β-phase Si3N4 (0001) surface functionalized with NH2 at 6.0 groups/nm² and NH at 6.0 groups/nm², etch step (*N)2(*NH)Si(OCH3) + HCl(g) → (*N)2(*NH)SiCl + CH3OH(g) (HCl replacing OCH3), 1.50 nm² supercell / r2SCAN+rVV10 (remark: the saddle may be that of another motion; so low a frequency is only rough) / TS imaginary frequency (lower bound) 92 cm⁻¹
amorphous In-Ga-Zn oxide (In:Ga:Zn = 3:1:2), O atom (bonded to 3 In and 1 Zn; 3.13 Å from the defect) at two interstitial H from a split H2 (charge 0; as one H on metal and a hydroxyl; the metals nearest to either H are Zn at 1.6 Å, Zn at 1.9 Å, Ga at 2.3 Å, Zn at 2.5 Å and In at 2.7 Å) / HSE06 on r2SCAN geometries (remark: such values missed their lab check; a learned potential made the glass; includes a lasting rearrangement of the glass) / C_Q(¹⁷O) -2.35 MHz
clean amorphous Al2O3 surface, Si atom (bonded to 3 C and Cl) of intact adsorbed SiMe3Cl, surface coverage 0.90 nm⁻² / PBEsol ΔSCF on r2SCAN+rVV10 geometries (remark: its lab check passed, but had no case like this; one small patch, and a learned potential made the glass; at best metastable, as a reacted form is lower) / binding energy Eb of the silicon 2p3/2 level with respect to the vacuum level of the surface without adsorbates (calibrated to one measured line) 107.38 eV
non-crystalline In-Ga oxide of metal composition In:Ga = 3:1, O atom (bonded to 3 In and 1 Ga; 2.78 Å from the defect) at an O vacancy holding one H (charge +1; as H on metal; the missing O was bonded to 3 In; nearest metals In at 2.2 Å, In at 2.5 Å, In at 2.6 Å, In at 2.8 Å and Ga at 3.0 Å) / r2SCAN meta-GGA (remark: not checked against measurements; a learned potential made the glass; without the cell's charged background, about 0.2 eV higher per unit of positive charge; with the core hole its sign may differ) / O 1s BE shift (initial state only) vs. mean O BE of the defect-free film 0.43 eV / defect-induced initial-state shift in the O 1s binding energy of the same atom -0.17 eV
wurtzite ZnO doped with Hf (4.17% of cation sites), charge-compensated by cation vacancies (4.17% of cation sites), zero stress, one Zn44Hf2O48 SQS supercell, coherent switching path through the planar layered-hexagonal structure / DFT-LDA (remark: the same calculation in r2SCAN+rVV10 missed its lab check; real films switch at far lower fields) / Ec,int from the path's maximum slope, forward direction 13.1 MV/cm / intrinsic coercive field from max. dE/dP along the path, backward switching 12.8 MV/cm
Cl occupying the oxygen site in amorphous 5:1:3 In-Ga-Zn oxide, Fermi level at the conduction band edge, reference states ½Cl2 and ½O2, oxygen site with original nearest neighbors Zn (1.99 Å) and In (2.05, 2.09 Å) / r2SCAN meta-GGA (remark: a learned potential made the glass; not checked against measurements; one site in one model; includes a lasting rearrangement of the glass) / formation energy in charge state +1 0.47 eV
monoclinic HfO2 (P21/c), Ca on Hf's site next to interstitial Cu, charge -1, atom: Ca with 7 O at 2.27 to 2.37 Å and 1 Cu at 2.68 Å, part of the defect / PBEsol ΔSCF on r2SCAN geometries (remark: such values missed their lab check, which had only other elements) / ΔEB(Ca 2p) relative to Ca_Hf (q = -2) 0.18 eV
solid Mo(C6H8N)3 (C6H8N has SMILES Cc1ccc(C)[n-]1), P21/c phase, molecular solid, 8 formula units in each primitive cell / r2SCAN-D4//rev-vdW-DF2 (remark: the same calculation in rev-vdW-DF2 missed its lab check on differences between like compounds) / electronic sublimation energy (no vibrational corrections) 115.7 kJ mol⁻¹ / subl. enthalpy (298 K, ΔE_static − 2RT approximation) 110.8 kJ mol⁻¹ / change in D4 dispersion energy on sublimation (static, gas minus crystal) 72.8 kJ mol⁻¹
Si-Br acid hydrolysis of Si(SiH3)3-Br with H3O⁺ (halogen-etched Si cluster model, aqueous), 4 added explicit waters, c(etchant) = 1 mol/L, along the associative path / r2SCAN-D4/SMD//B3LYP-D4 (remark: this method missed its lab check; probably too high, as the hydronium must stay beside the bond) / ΔG(separated reactants → reactant complex) at 25 °C 34.7 kJ mol⁻¹ / ΔGIM relative to the sum of the isolated reactants (adduct intermediate, T = 25 °C) 43.2 kJ mol⁻¹ / ΔG of the product complex vs. separated reactants (25 °C) 38.7 kJ mol⁻¹
gas-phase oxidative addition Pt(CH3)2(cod) + SiH2Cl2 → Pt(SiH2Cl)(CH3)2(cod)Cl, cod: 1,5-cyclooctadiene / transition-state theory with Eckart tunneling on PBE0-D3(BJ)//ωB97X-D3(BJ) (remark: the same calculation in ωB97M-V missed its lab check on rates; part of the path wasn't followed, so the barrier may be higher; may be far slower at low pressure) / log10 of the high-pressure-limit rate constant (cm³ molecule⁻¹ s⁻¹) at 100 °C -27.9 / log10 of the high-pressure-limit rate constant (cm³ molecule⁻¹ s⁻¹) at 200 °C -25.2 / log10 of the high-pressure-limit rate constant (cm³ molecule⁻¹ s⁻¹) at 300 °C -23.5 / log10 of the high-pressure-limit rate constant (cm³ molecule⁻¹ s⁻¹) at 400 °C -22.2
gas-phase reaction RuH2(PF3)4 + HCl → RuHCl(PF3)4 + H2 / PW6B95-D3(BJ)//ωB97X-D3(BJ) (remark: the same calculation in ωB97M-V missed its lab check on transition metals' reaction enthalpies) / enthalpy change of the reaction at 298 K -19.6 kJ mol⁻¹
cubic yttrium oxide, hydrogen-hafnium pair (H_i–Hf_Y), charge +1, spin 1/2, on the Y site with 6 O at a mean 2.28 Å, about C1 symmetry, nucleus: O with 4 Y at 2.24 to 2.32 Å and 1 H at 2.55 Å, 2.55 Å from the atom with the most spin / HSE06 hybrid DFT (remark: this charge is never the stable one) / PAW-sphere p spin population of the atom 0.039 electrons
amorphous In-Ga-Zn oxide (In:Ga:Zn = 2:1:3), In atom (bonded to 6 O; 3.31 Å from the defect) at interstitial H (charge -1; as H on metal; nearest metals Zn at 1.7 Å, Zn at 1.9 Å, Zn at 2.5 Å, Zn at 2.8 Å and Zn at 3.1 Å) / HSE06 on r2SCAN geometries (remark: such values missed their lab check, which had only other elements; a learned potential made the glass; usually not the lowest form at this charge; includes a lasting rearrangement of the glass) / ¹¹⁵In quadrupolar coupling constant C_Q -124 MHz
Si–N bond-breaking reaction in the etching of SiCN by aqueous HF2⁻ with NH4⁺, modeled by the Si(CH3)(NH2)2-NHSiH3 cluster, 1 M pre-complexed etchant, +3 explicit H2O, associative route / ωB97M-V/C-PCM//B3LYP-D4 (remark: this method missed its lab check) / Gibbs free energy change for forming the third intermediate (adduct) from the isolated reactants at 25 °C -27.5 kJ mol⁻¹ / Gibbs free energy of the fourth transition state (H transfer) relative to the separated reactants at 25 °C -1.4 kJ mol⁻¹ / free energy of the adduct INT4 relative to the isolated reactants at 25 °C 0.8 kJ mol⁻¹ / G_rel (TS5, H transfer, 25 °C, zero at separated reactants) 17.1 kJ mol⁻¹ / ΔG(INT5, adduct) at 25 °C relative to separated reactants 8.7 kJ mol⁻¹ / Gibbs free energy of TS6 (Si-N bond cleavage) relative to the separated reactants at 25 °C 7.3 kJ mol⁻¹
w-aluminum nitride, substitutional carbon impurity at the aluminum site, M_tot = 1 μ_B at q = -2, M_tot = 0 μ_B at q = -3, metastable state at q = -3 / DD-r2SCAN (remark: it has rearranged away from the named sites; one charge is never the lowest (negative U); one vibration describes it poorly; such values missed their lab check) / Huang–Rhys factor S for relaxation in charge state -2 from the geometry of charge state -3 18 / 1D effective phonon energy ħΩ, charge -2, -2/-3 CCD 69 meV / Huang–Rhys factor S for relaxation in charge state -3 from the geometry of charge state -2 40 / 1D effective phonon energy ħΩ, charge -3, -2/-3 CCD 50 meV / emission FWHM at 0 K for hole capture in charge state -3 0.44 eV
CH3CH2OH* → CH3CH2O* + H* on Mo(110) precovered with 2.9 (CH3)3CN/nm², 1.75 nm² surface supercell / RPBE//rev-vdW-DF2 / Ea of the reverse step, with the products adsorbed apart as the reference 1.66 eV
non-crystalline Ga-Zn oxide of metal composition Ga:Zn = 2:1, Ga atom (bonded to 4 O; 3.66 Å from the defect) at an O vacancy (charge 0; the missing O was bonded to 2 Ga and 2 Zn; nearest metals Zn at 2.1 Å, Ga at 2.2 Å, Ga at 2.2 Å, Zn at 2.3 Å and Ga at 3.5 Å) / r2SCAN meta-GGA (remark: such values missed their lab check; a learned potential made the glass) / NQCC C_Q for Ga-71 -14.5 MHz / quadrupolar asymmetry 0.89
hafnium nitride (Fm-3m, cubic), free-standing 0.62 nm diameter [100] nanowire, modeled as a periodic Hf6N6 cell of 12 atoms / PBEsol on rescaled r2SCAN geometries (remark: not checked against measurements) / energy per atom relative to the bulk crystal at 0 K 1.031 eV per atom / excess energy per unit nominal surface area at 0 K 2.27 J m⁻²
Si40O40N18C10H14 model of amorphous SiOCN with 11 at.% hydrogen, reaction Si-C + H2S → Si-SH + H-C of one molecule with one Si-C bond, at a representative 1.88 Å bond, Si site with 2 O, 1 N and 1 C, departing C bonded to 4 Si at 105°, 111° and 122° to the bond / r2SCAN+rVV10 (remark: this method missed its lab check on reaction energies; the glass is a bond-switching model) / ΔrG at 25 °C and gas partial pressures of 1 bar each 1.48 eV / ΔrG at 400 °C and gas partial pressures of 1 bar each 2.15 eV / ΔrG at 900 °C and gas partial pressures of 1 bar each 3.01 eV
rutile titanium dioxide (P42/mnm, tetragonal), substitutional platinum impurity at the titanium site, charge -1, spin 1/2, about D2h symmetry, nucleus: Ti with 6 O at 1.91 to 2.01 Å, 2.95 Å from the atom with the most spin, mean of 2 alike / r2SCAN on HSE06 geometries / N↑ − N↓ in the atom's Voronoi cell 0.027 electrons
α-PbO2-type TiO2 with 1 Sb for Ti and 1 N for O in 16 formula units, lowest arrangement found, stress-free / HSE06 on r2SCAN+rVV10 geometries (remark: the same calculation in r2SCAN+rVV10 missed its lab check; these methods wrongly put other TiO2 phases below rutile; the α-PbO2-type cell's phonons weren't tested) / energy with the rutile phase taken as zero -8.9 meV per formula unit
InGaAs2, recoiling Ga atom, CuAu-ordered zinc blende structure, bonded to 4 As, 144-atom cell at 0 K, kicked about 3° off [111], 5° from pointing at a bonded neighbour, on a line that passes 0.2 Å from the As atom 2.5 Å ahead, one trajectory after a recoil of 13.1 eV / r2SCAN molecular dynamics / distance between the recoiling atom and its original site 57.5 fs into the recoil 0.79 Å / distance between the recoiling atom and its original site 87.9 fs into the recoil 0.55 Å / distance between the recoiling atom and its original site 131 fs into the recoil 0.36 Å / distance between the recoiling atom and its original site 196.89 fs into the recoil 0.57 Å / distance between the recoiling atom and its original site 294.39 fs into the recoil 0.74 Å / distance between the recoiling atom and its original site 436.89 fs into the recoil 0.26 Å
amorphous In-Ga oxide (In:Ga = 1:2), O atom (bonded to 1 In and 2 Ga; 3.10 Å from the defect) (the lower in coupling of 2 such) at an O vacancy (charge 0; the missing O was bonded to 2 In and 1 Ga; nearest metals Ga at 1.4 Å, In at 2.1 Å, In at 2.5 Å, Ga at 2.9 Å and Ga at 3.3 Å) / HSE06 on r2SCAN geometries (remark: such values missed their lab check; a learned potential made the glass) / C_Q(¹⁷O) 3.82 MHz
In-Ga-Zn oxide (amorphous, 1:3:2 metal atomic ratio), Ga atom (bonded to 4 O at 1.80 to 1.89 Å), defect-free quenched configuration #8 / LAK on r2SCAN geometries (remark: such values missed their lab check; a learned potential made the glass) / NQCC C_Q for Ga-71 -16.3 MHz